Computed values

Within DFT-r2SCAN, In2Ga2SeTe3 (space group Pmm2) (+3% shear, axes [001] and [100]) is found to have an average distance from each atom to its closest neighbor of 2.865 angstrom, a minimum first-shell distance around Ga of 2.774 angstrom and a longest center-to-vertex distance in the Ga coordination polyhedron of 3.038 angstrom. WTiSi2 (space group Imm2) (+1% uniaxial strain along [001], other dimensions held) was studied in DFT-PBEsol, where its average distance from each atom to its closest neighbor equals 2.567 angstrom, its minimum first-shell distance around W equals 2.564 angstrom and its longest center-to-vertex distance in the W coordination polyhedron equals 3.086 angstrom. Within DFT-PBE, an ultrathin sheet of P2Te2S is found to have an average distance from each atom to its closest neighbor of 2.658 angstrom, a distance between the outermost atomic planes of 6.120 angstrom, an a of 3.776 angstrom and an average distance from the P site to its 6 nearest neighbors of 2.664 angstrom. Al6P5As (space group Pmm2) (keeping the Ga6P5As lattice) was studied in DFT-PBE, where its average distance from each atom to its closest neighbor equals 2.391 angstrom and its average distance from the Al site to its 4 nearest neighbors equals 2.401 angstrom. NbCu (space group R-3m) (keeping the MoCu lattice) was studied in DFT-PBEsol, where its average distance from each atom to its closest neighbor equals 2.643 angstrom and its average distance from the Nb site to its 12 nearest neighbors equals 2.685 angstrom. Within DFT-PBEsol, an ultrathin sheet of ordered W0.5Mo0.5S2 (keeping the WMoSe4 lattice) is found to have an average distance from each atom to its closest neighbor of 2.421 angstrom, a distance between the outermost atomic planes of 3.041 angstrom and an average distance from the S site to its 3 nearest neighbors of 2.424 angstrom. Within DFT-PBEsol, Cu3Au-type MnNi3 ((111) in-plane biaxial strain of +1%, no out-of-plane cell relaxation) is found to have an average distance from each atom to its closest neighbor of 2.486 angstrom, a minimum first-shell distance around Ni of 2.486 angstrom and a longest center-to-vertex distance in the Ni coordination polyhedron of 2.503 angstrom. Within DFT-PBE, GeSi2N4 (space group P21/m) (+1.5% shear strain between [010] and [100]) is found to have an average distance from each atom to its closest neighbor of 1.757 angstrom, a minimum first-shell distance around Ge of 1.829 angstrom and a longest center-to-vertex distance in the Ge coordination polyhedron of 1.865 angstrom. Within DFT-r2SCAN, In6PNAs2Sb2 (space group Cm) (+2.4% shear, axes [100] and [010]) is found to have an average distance from each atom to its closest neighbor of 2.500 angstrom, a minimum first-shell distance around N of 2.197 angstrom and a longest center-to-vertex distance in the N coordination polyhedron of 2.397 angstrom. Pb4SSeTe2 (space group P3m1) (keeping the Hg4SSeTe2 lattice) was studied in DFT-r2SCAN, where its average distance from each atom to its closest neighbor equals 2.797 angstrom and its average distance from the Pb site to its 4 nearest neighbors equals 2.833 angstrom. Within PBE+D3(BJ), ReWS2Se2 (space group P-6m2) (+2% uniaxial strain along [1-100], other dimensions held) is found to have an average distance from each atom to its closest neighbor of 2.471 angstrom, a minimum first-shell distance around W of 2.413 angstrom and a longest center-to-vertex distance in the W coordination polyhedron of 2.426 angstrom. LiAlO2 (space group Pna2_1) (keeping the LiGaO2 lattice) was studied in DFT-PBEsol, where its average distance from each atom to its closest neighbor equals 1.844 angstrom and its average distance from the Al site to its 4 nearest neighbors equals 1.788 angstrom. 1T-HfS2 (space group P-3m1) (+1.5% shear, axes [1-100] and [0001]) was studied in PBE+D3(BJ), where its average distance from each atom to its closest neighbor equals 2.535 angstrom, its minimum first-shell distance around S equals 2.535 angstrom and its longest center-to-vertex distance in the S coordination polyhedron equals 2.537 angstrom. LaPt2Si (space group R-3m) (on the lattice of LaNi2Si) was studied in DFT-PBEsol, where its average distance from each atom to its closest neighbor equals 2.525 angstrom and its average distance from the Pt site to its 6 nearest neighbors equals 2.555 angstrom. Within DFT-PBEsol, a sheet of TiSSe is found to have an average distance from each atom to its closest neighbor of 2.435 angstrom, a distance between the outermost atomic planes of 3.154 angstrom, an a of 3.404 angstrom, a unit-cell parameter b of 5.914 angstrom and an average distance from the Ti site to its 6 nearest neighbors of 2.468 angstrom. Within DFT-r2SCAN, CuBiS2 (space group R-3m) (keeping the CuBiSe2 lattice) is found to have an average distance from each atom to its closest neighbor of 2.781 angstrom and an average distance from the S site to its 6 nearest neighbors of 2.823 angstrom. Within DFT-PBEsol, Mn2ZnAl (space group P4/mmm) (+2.25% shear, axes [110] and [001]) is found to have an average distance from each atom to its closest neighbor of 2.557 angstrom, a minimum first-shell distance around Mn of 2.556 angstrom and a longest center-to-vertex distance in the Mn coordination polyhedron of 2.711 angstrom. Within DFT-PBE, CuGa2Al3O8 (space group P1) (on the lattice of CuIn2Al3O8) is found to have an average distance from each atom to its closest neighbor of 1.891 angstrom and an average distance from the Ga site to its 6 nearest neighbors of 2.146 angstrom. Within DFT-PBEsol, Na2S3 (space group Cmc2_1) (keeping the Na2Se3 lattice) is found to have an average distance from each atom to its closest neighbor of 2.462 angstrom and a mean first-shell distance ⟨R⟩ for the S site of 2.115 angstrom. Within DFT-PBE, ZrTi6N7 (space group R-3m) (uniaxial [1-100] strain of +1.5%, laterally clamped) is found to have an average distance from each atom to its closest neighbor of 2.145 angstrom, a minimum first-shell distance around Zr of 2.258 angstrom and a longest center-to-vertex distance in the Zr coordination polyhedron of 2.268 angstrom. Within DFT-PBE, Ba2SrTi3O9 (space group P3m1) ((001) in-plane biaxial strain of +1.5%, no out-of-plane cell relaxation) (remark: doubtful: the cells may differ in a second way, such as a distortion that only some of them made, so their differences needn't come from the stated change) is found to have an average distance from each atom to its closest neighbor of 2.044 angstrom, a minimum first-shell distance around Sr of 2.674 angstrom and a longest center-to-vertex distance in the Sr coordination polyhedron of 3.128 angstrom. TiPS3 (space group R-3) ((0001) in-plane biaxial strain of +2%, no out-of-plane cell relaxation) was studied in PBE+D3(BJ), where its average distance from each atom to its closest neighbor equals 2.161 angstrom, its minimum first-shell distance around P equals 2.076 angstrom and its longest center-to-vertex distance in the P coordination polyhedron equals 2.207 angstrom. Within rev-vdW-DF2, ordered W0.5Mo0.5Te2 (space group P-6m2) (+2.4% shear, axes [1-100] and [0001]) is found to have an average distance from each atom to its closest neighbor of 2.731 angstrom, a minimum first-shell distance around Mo of 2.728 angstrom and a longest center-to-vertex distance in the Mo coordination polyhedron of 2.734 angstrom. CoPdSi2 (space group P2_1) (uniaxial [100] strain of +2.4%, laterally clamped) was studied in DFT-PBEsol, where its average distance from each atom to its closest neighbor equals 2.394 angstrom, its minimum first-shell distance around Co equals 2.358 angstrom and its longest center-to-vertex distance in the Co coordination polyhedron equals 2.905 angstrom. Within DFT-PBE, Zn4GeSiO8 (space group I-4) (+2% uniaxial strain along [110], other dimensions held) is found to have an average distance from each atom to its closest neighbor of 1.800 angstrom, a minimum first-shell distance around Ge of 1.782 angstrom and a longest center-to-vertex distance in the Ge coordination polyhedron of 1.785 angstrom. Within DFT-r2SCAN, Zr4Al3C6 (space group P6_3/mmc) (uniaxial [11-20] strain of +2%, laterally clamped) is found to have an average distance from each atom to its closest neighbor of 2.174 angstrom, a minimum first-shell distance around Al of 1.949 angstrom and a longest center-to-vertex distance in the Al coordination polyhedron of 2.075 angstrom. NbVO5 (space group Cm) (-3.6% biaxial strain in the (001) plane, other dimensions held) was studied in DFT-PBEsol, where its average distance from each atom to its closest neighbor equals 1.745 angstrom, its minimum first-shell distance around Nb equals 1.766 angstrom and its longest center-to-vertex distance in the Nb coordination polyhedron equals 2.214 angstrom. Within DFT-PBEsol, α-Ti (space group P6_3/mmc) (uniaxial [11-20] strain of +4.5%, laterally clamped) is found to have an average distance from each atom to its closest neighbor of 2.847 angstrom, a minimum first-shell distance around Ti of 2.847 angstrom and a longest center-to-vertex distance in the Ti coordination polyhedron of 3.027 angstrom. Within DFT-PBEsol, ordered Al0.75In0.25N (space group Pm-3m) (keeping the Sc3InN4 lattice) is found to have an average distance from each atom to its closest neighbor of 2.258 angstrom and an average distance from the Al site to its 6 nearest neighbors of 2.258 angstrom. YInAl2O6 (space group R32) (on the lattice of LaYAl2O6) was studied in DFT-PBEsol, where its average distance from each atom to its closest neighbor equals 1.974 angstrom and its average distance from the In site to its 3 nearest neighbors equals 2.128 angstrom. MnTe (space group P63/mmc) (+1.12% shear strain between [0001] and [11-20]) was studied in DFT-PBEsol, where its average distance from each atom to its closest neighbor equals 2.769 angstrom, its minimum first-shell distance around Mn equals 2.769 angstrom and its longest center-to-vertex distance in the Mn coordination polyhedron equals 3.119 angstrom. RuS2 (space group Pa-3) (keeping the RuSe2 lattice) was studied in DFT-PBEsol, where its average distance from each atom to its closest neighbor equals 2.384 angstrom and its average distance from the S site to its 4 nearest neighbors equals 2.440 angstrom.